DFT results

YScAg2S4 (space group Cmm2) was studied in GGA-PBEsol, where its hole effective mass (harmonic mean over directions) equals 0.569 m0, its Hill-averaged shear modulus GH equals 35.73 GPa, its VRH-averaged elastic modulus E equals 92.51 GPa, its highest Γ-point phonon frequency of the simulation cell equals 319.7 cm⁻¹, its mixing energy relative to YAgS2 and ScAgS2 in the P-421m structure equals 3.179 meV atom⁻¹ and its Poisson's ratio (Hill) equals 0.295. Within mBJ, CsMg4As3 (space group P4/mmm) is found to have a hole effective mass (harmonic mean over directions) of 1.242 m0. Within GGA-PBEsol, KNa2SbSe3S (space group Cm) is found to have a hole effective mass (harmonic mean over directions) of 0.939 m0, a Hill-averaged shear modulus GH of 10.30 GPa, a VRH-averaged elastic modulus E of 25.65 GPa, a Poisson's ratio (Hill) of 0.245 and a longitudinal acoustic velocity (polycrystalline average) of 2.885 km s⁻¹. Within r²SCAN, BaSrScTaO6 (space group Cm) (remark: doubtful) is found to have a hole effective mass (harmonic mean over directions) of 1.788 m0. Within r²SCAN, MgCu2SiTe3Se (space group Cm) is found to have a hole effective mass (harmonic mean over directions) of 0.329 m0. Na2YKI5Br (space group P1) was studied in r²SCAN (remark: doubtful), where its hole effective mass (harmonic mean over directions) equals 2.310 m0. Al2Ga2TeSSe4 (space group Pm) was studied in r²SCAN+D3(BJ) (remark: doubtful), where its hole effective mass (harmonic mean over directions) equals 0.578 m0. Within optB88-vdW, ordered GeSe0.75S0.25 (space group Cm) is found to have a hole effective mass (harmonic mean over directions) of 0.836 m0. Cu2CdSiSe2Te2 (space group C2) was studied in r²SCAN, where its hole effective mass (harmonic mean over directions) equals 0.227 m0, its Hill-averaged shear modulus GH equals 24.83 GPa, its VRH-averaged elastic modulus E equals 65.41 GPa, its Poisson's ratio (Hill) equals 0.317 and its longitudinal acoustic velocity (polycrystalline average) equals 4.058 km s⁻¹. HgGa2SeTe3 (space group P1) was studied in vdW-DF-cx, where its hole effective mass (harmonic mean over directions) equals 0.164 m0. Within TASK, AlInS2Se (space group Cc) (remark: doubtful) is found to have a hole effective mass (harmonic mean over directions) of 2.806 m0. Within r²SCAN, NaCd2InBr6 (space group R3) is found to have a hole effective mass (harmonic mean over directions) of 2.166 m0 and a highest Γ-point phonon frequency of the simulation cell of 170.3 cm⁻¹. La6TeS12 (space group R-3) was studied in HSE06 (remark: doubtful), where its hole effective mass (harmonic mean over directions) equals 3.205 m0. Na4Ag2Br3Cl3 (space group Amm2) was studied in AM05, where its hole effective mass (harmonic mean over directions) equals 0.745 m0 and its mixing energy relative to Na2AgCl3 and Na2AgBr3 in the I4/mmm structure equals 6.423 meV atom⁻¹. RbK2F3 (space group Immm) was studied in r²SCAN-L (remark: doubtful), where its hole effective mass (harmonic mean over directions) equals 4.919 m0. sodium hydrogen selenide (space group C2) was studied in WC (remark: doubtful), where its hole effective mass (harmonic mean over directions) equals 1.272 m0.